Calculated properties

Q: What does r²SCAN+rVV10 give for Tl2WO4 in P-3m1?
A: The ΔHf is -1.75 eV/atom.
In the lab, Tl2WO4 (phase not stated) shows a formation enthalpy of -1.716 eV/atom (298 K).

Task: estimate the r2SCAN result for BiIr2O6 in P-31m.
Answer: shear modulus G 59 GPa and Young's modulus E 156 GPa